First-principles data

1. amorphous Ga-Zn-O with Ga:Zn = 5:1, O atom (bonded to 3 Ga at 1.84 to 1.99 Å) (the higher in coupling of 2 such), undefected host, quenched structure no. 5: DFT (r2SCAN) (remark: such values missed their lab check; a learned potential made the glass; the sign means little, as η is near 1) C_Q(¹⁷O) 4.22 MHz, η_Q 0.94
2. iPrOH adsorbed on fluorinated anatase TiO2(101), with 5.2 terminal F and 5.2 bridging F per nm², coverage 0.86 per nm², intact: r2SCAN+rVV10 adsorbate net charge from Bader analysis 0.15 e, adsorption-induced vacuum level shift -1.03 eV
3. surface reaction H₂O₂* → OOH* + H* over Ir(111) at a Me-amd coverage of 2.5 per nm², 1.61 nm² cell, Me-amd: N,N'-dimethylacetamidinate: harmonic transition-state theory on r2SCAN+rVV10//rev-vdW-DF2 (remark: the same calculation in rev-vdW-DF2 missed its lab check on clean surfaces' barriers) log₁₀ of the forward rate constant k_f (s⁻¹) at 200 °C 9.2, log₁₀ of the forward rate constant k_f (s⁻¹) at 300 °C 9.6, log₁₀ of the forward rate constant k_f (s⁻¹) at 400 °C 9.9
4. amorphous In-Ga-Zn oxide (In:Ga:Zn = 5:1:6), O atom (bonded to 3 In and 1 Ga; 3.51 Å from the defect) at an O vacancy with one H 3.3 Å away (charge -1; as H on metal; the missing O was bonded to 2 In and 2 Zn; the metals nearest to the vacant site are In at 1.6 Å, Zn at 1.8 Å, Zn at 2.0 Å, Zn at 2.3 Å and Zn at 3.6 Å): DFT (r2SCAN) (remark: not checked against measurements; a learned potential made the glass; it may ionize in a larger cell; metals trap two of the electrons, and in HSE06 such forms are almost never as stable as charge +1; without the cell's charged background, about 0.2 eV higher per unit of positive charge; with the core hole its sign may differ) initial-state chemical shift of the O 1s binding energy from its mean in the defect-free film 0.29 eV, initial-state O 1s core-level shift (CLS) from the same atom's binding energy in the pristine structure -0.23 eV
5. a single Rh adatom at an A step (with a square microfacet), with Zn in every second site of its edge, of Rh(111): transition-state theory on PBEsol (remark: the same calculation in r2SCAN+rVV10 missed its lab check on barriers; the added element's arrangement is assumed; the prefactor is assumed, and may be tenfold off; only a scale, as the barrier is under 3 kT) terrace diffusion hop rate per path at 400 °C 3.8e+11 s⁻¹
6. cyclo[C(CH₂O)CHCHCHCH]* → cyclo[C(CHO)CHCHCHCH]* + H* on Pt(111): optB88-vdW//rev-vdW-DF2 (remark: the same calculation in rev-vdW-DF2 missed its lab check) transition-state energy relative to the adsorbed reactant 0.40 eV
7. SiO₂ (amorphous, OH coverage 4.1 nm⁻²), reaction O-H* + O-Ti(OEt)3* → (O)2Ti(OEt)2* + EtOH (later ligand exchange; following O-H* + Ti(OEt)4 → O-Ti(OEt)3* + EtOH; the grafted Ti is bonded to one O of the surface), 1.45 nm² surface cell: rev-vdW-DF2//r2SCAN+rVV10 (remark: not checked against measurements; may be largely strain; one patch of a glass that a learned potential made) energy of the separated products relative to the initial state 1.12 eV, energy change to the adsorbed products, before desorption 0.18 eV, E_des of the gas-phase product 0.94 eV
8. In on Si's site with added H near the interface of HfO2 on Si(001), 3.0 Å into the Si from interface 1, the upper (001) face of Si against HfO2: HISS (remark: one site in one model; its depth differs with its charge; not checked against measurements) energy of passivation with H₂ molecules as the source or sink of atoms (E_F midway between the Si VBM and CBM, negative if exothermic) -0.54 eV